SbGaO₂S in #99 | vdW-DF2 | conduction-band effective mass 0.37 m_e
KNa5O2S in Cm | r2SCAN | conduction-band effective mass 0.35 m_e